hexagonal Si<sub>2</sub>Ta, +3% [1-100] uniaxial strain by r2SCAN meta-GGA => average transverse strain -0.452 %